Computed values

Al$_{12}$Ni$_6$Ca [R$\bar{3}$m, rhombohedral]; r2SCAN; Ni 3d orbital occupancy per atom: 8.9; mean energy of the filled nickel 3d states measured from the Fermi level: -2.68 eV; Al 3p orbital occupancy per atom: 2.3; mean energy of the filled aluminum 3p states measured from the Fermi level: -3.99 eV
WRu2Ir [Amm2]; r2SCAN; W 5d orbital occupancy per atom: 4.8; mean energy of the filled tungsten 5d states measured from the Fermi level: -3.14 eV; Ru 4d orbital occupancy per atom: 7.2; mean energy of the filled ruthenium 4d states measured from the Fermi level: -2.90 eV; Ir 5d orbital occupancy per atom: 7.8; mean energy of the filled iridium 5d states measured from the Fermi level: -3.76 eV
AuPd$_2$F$_6$ [C2/m, monoclinic]; r²SCAN+rVV10; Pd 4d orbital occupancy per atom: 8.4; centre of gravity of the occupied Pd 4d states with respect to the top of the valence band: -1.93 eV; Au 5d orbital occupancy per atom: 9.2; centre of gravity of the occupied Au 5d states with respect to the top of the valence band: -3.20 eV; F 2p orbital occupancy per atom: 5.6; centre of gravity of the occupied F 2p states with respect to the top of the valence band: -5.14 eV
Cr$_2$Zr [I4$_1$/amd, tetragonal]; r2SCAN; Zr 4d orbital occupancy per atom: 3.1; mean energy of the filled zirconium 4d states measured from the Fermi level: -1.59 eV; Cr 3d orbital occupancy per atom: 5.0; mean energy of the filled chromium 3d states measured from the Fermi level: -1.82 eV
Ga$_{12}$AgSc$_3$ [P4/mmm, tetragonal]; r2SCAN; Ga 4p orbital occupancy per atom: 2.1; mean energy of the filled gallium 4p states measured from the Fermi level: -4.04 eV
Rh$_6$SrSi$_3$As [P$\bar{6}$m2, hexagonal]; r2SCAN; Rh 4d orbital occupancy per atom: 8.4; mean energy of the filled rhodium 4d states measured from the Fermi level: -2.86 eV; Si 3p orbital occupancy per atom: 2.7; mean energy of the filled silicon 3p states measured from the Fermi level: -4.04 eV; As 4s orbital occupancy per atom: 1.5; mean energy of the filled arsenic 4s states measured from the Fermi level: -12.90 eV
SnGaPt$_5$ [P4/mmm, tetragonal]; r2SCAN; Pt 5d orbital occupancy per atom: 9.0; mean energy of the filled platinum 5d states measured from the Fermi level: -3.19 eV; Ga 4s orbital occupancy per atom: 1.2; mean energy of the filled gallium 4s states measured from the Fermi level: -7.12 eV; Ga 4p orbital occupancy per atom: 2.1; mean energy of the filled gallium 4p states measured from the Fermi level: -4.94 eV
LaRh4Se8 [R-3m]; r2SCAN; La 5d orbital occupancy per atom: 1.9; La 4f orbital occupancy per atom: 0.3; mean energy of the filled lanthanum 4f states measured from the Fermi level: -1.52 eV; Rh 4d orbital occupancy per atom: 7.9; mean energy of the filled rhodium 4d states measured from the Fermi level: -2.45 eV; Se 4p orbital occupancy per atom: 4.3
Al$_3$Co$_8$Cr$_4$Ge [R$\bar{3}$m, rhombohedral]; r2SCAN; Cr 3d orbital occupancy per atom: 5.2; mean energy of the filled chromium 3d states measured from the Fermi level: -1.96 eV; Co 3d orbital occupancy per atom: 7.9; mean energy of the filled cobalt 3d states measured from the Fermi level: -1.94 eV; Al 3p orbital occupancy per atom: 2.5; mean energy of the filled aluminum 3p states measured from the Fermi level: -3.57 eV
LaSrGe$_3$ [Cmcm, orthorhombic]; r2SCAN; La 5d orbital occupancy per atom: 2.1; mean energy of the filled lanthanum 5d states measured from the Fermi level: -2.25 eV; La 4f orbital occupancy per atom: 0.2; mean energy of the filled lanthanum 4f states measured from the Fermi level: -1.22 eV; Ge 4s orbital occupancy per atom: 1.5; mean energy of the filled germanium 4s states measured from the Fermi level: -8.61 eV
Sc$_5$PS$_4$ [Immm, orthorhombic]; r2SCAN; Sc 3d orbital occupancy per atom: 1.9; mean energy of the filled scandium 3d states measured from the Fermi level: -3.64 eV; P 3p orbital occupancy per atom: 4.1; mean energy of the filled phosphorus 3p states measured from the Fermi level: -3.68 eV; S 3p orbital occupancy per atom: 4.8; mean energy of the filled sulfur 3p states measured from the Fermi level: -5.58 eV
BaZnIn2Ge [Imm2]; r2SCAN; Ba 5p orbital occupancy per atom: 6.0; mean energy of the filled barium 5p states measured from the Fermi level: -14.16 eV; Zn 3d orbital occupancy per atom: 10; mean energy of the filled zinc 3d states measured from the Fermi level: -7.51 eV; In 5s orbital occupancy per atom: 1.2; mean energy of the filled indium 5s states measured from the Fermi level: -6.08 eV
Cu$_2$Sc$_3$Y$_2$ [C2/m, monoclinic]; r2SCAN; Y 4d orbital occupancy per atom: 2.3; mean energy of the filled yttrium 4d states measured from the Fermi level: -1.19 eV; Sc 3d orbital occupancy per atom: 1.8; mean energy of the filled scandium 3d states measured from the Fermi level: -1.22 eV; Cu 3d orbital occupancy per atom: 9.7; mean energy of the filled copper 3d states measured from the Fermi level: -3.42 eV
MgTe [P4/m]; r²SCAN+rVV10; Te 5s orbital occupancy per atom: 1.9; centre of gravity of the occupied Te 5s states with respect to the top of the valence band: -9.80 eV; Te 5p orbital occupancy per atom: 5.3; centre of gravity of the occupied Te 5p states with respect to the top of the valence band: -1.25 eV
PdSc$_2$Ge$_2$ [P4/mbm, tetragonal]; r2SCAN; Sc 3d orbital occupancy per atom: 1.9; mean energy of the filled scandium 3d states measured from the Fermi level: -1.98 eV; Pd 4d orbital occupancy per atom: 9.2; mean energy of the filled palladium 4d states measured from the Fermi level: -3.67 eV; Ge 4s orbital occupancy per atom: 1.4; mean energy of the filled germanium 4s states measured from the Fermi level: -9.24 eV
HfCo5Al4 [P4/mmm]; r2SCAN; Hf 5d orbital occupancy per atom: 3.2; mean energy of the filled hafnium 5d states measured from the Fermi level: -2.85 eV; Co 3d orbital occupancy per atom: 8.0; mean energy of the filled cobalt 3d states measured from the Fermi level: -2.04 eV; Al 3p orbital occupancy per atom: 2.4; mean energy of the filled aluminum 3p states measured from the Fermi level: -4.15 eV
Ga$_8$Pd$_2$Ir [C2/m, monoclinic]; r2SCAN; Ir 5d orbital occupancy per atom: 8.1; mean energy of the filled iridium 5d states measured from the Fermi level: -3.34 eV; Pd 4d orbital occupancy per atom: 9.3; mean energy of the filled palladium 4d states measured from the Fermi level: -3.77 eV; Ga 4s orbital occupancy per atom: 1.1; mean energy of the filled gallium 4s states measured from the Fermi level: -6.63 eV
LaRuGa [C2/m]; r2SCAN; La 5d orbital occupancy per atom: 2.2; mean energy of the filled lanthanum 5d states measured from the Fermi level: -2.29 eV; La 4f orbital occupancy per atom: 0.3; mean energy of the filled lanthanum 4f states measured from the Fermi level: -1.52 eV; Ru 4d orbital occupancy per atom: 7.4; mean energy of the filled ruthenium 4d states measured from the Fermi level: -2.08 eV
Tl4PbCl6 [R-3c]; r²SCAN+rVV10; Cl 3p orbital occupancy per atom: 5.4; centre of gravity of the occupied Cl 3p states with respect to the top of the valence band: -1.97 eV
K$_2$PdCl$_4$ (potassium tetrachloropalladate(II)) [P4/mmm, tetragonal]; r²SCAN+rVV10; K 3p orbital occupancy per atom: 6.0; centre of gravity of the occupied K 3p states with respect to the top of the valence band: -12.03 eV; Pd 4d orbital occupancy per atom: 8.8; centre of gravity of the occupied Pd 4d states with respect to the top of the valence band: -1.55 eV; Cl 3p orbital occupancy per atom: 5.5; centre of gravity of the occupied Cl 3p states with respect to the top of the valence band: -2.33 eV
Fe$_2$HgRbCl$_8$ [C2/m, monoclinic]; r²SCAN+U+rVV10; Rb 4p orbital occupancy per atom: 6.0; centre of gravity of the occupied Rb 4p states with respect to the top of the valence band: -10.28 eV; Hg 5d orbital occupancy per atom: 10; centre of gravity of the occupied Hg 5d states with respect to the top of the valence band: -5.94 eV; Fe 3d orbital occupancy per atom: 5.9; centre of gravity of the occupied Fe 3d states with respect to the top of the valence band: -6.65 eV
AlNi$_{15}$Ti$_4$ [P4/mmm, tetragonal]; r2SCAN; Ti 3d orbital occupancy per atom: 3.0; mean energy of the filled titanium 3d states measured from the Fermi level: -2.86 eV; Ni 3d orbital occupancy per atom: 8.9; mean energy of the filled nickel 3d states measured from the Fermi level: -2.14 eV; Al 3p orbital occupancy per atom: 2.5; mean energy of the filled aluminum 3p states measured from the Fermi level: -4.27 eV
MnAs$_2$ [Pnnm, orthorhombic]; r2SCAN; Mn 3d orbital occupancy per atom: 5.5; mean energy of the filled manganese 3d states measured from the Fermi level: -3.27 eV; As 4s orbital occupancy per atom: 1.7; mean energy of the filled arsenic 4s states measured from the Fermi level: -11.16 eV; As 4p orbital occupancy per atom: 3.6; mean energy of the filled arsenic 4p states measured from the Fermi level: -3.36 eV
Ti$_3$Pr$_2$BaO$_{10}$ [Cmcm, orthorhombic]; r2SCAN; Ba 5p orbital occupancy per atom: 5.9; centre of gravity of the occupied Ba 5p states with respect to the top of the valence band: -10.34 eV; Pr 5d orbital occupancy per atom: 1.2; centre of gravity of the occupied Pr 5d states with respect to the top of the valence band: -2.75 eV; Ti 3d orbital occupancy per atom: 2.0; centre of gravity of the occupied Ti 3d states with respect to the top of the valence band: -3.02 eV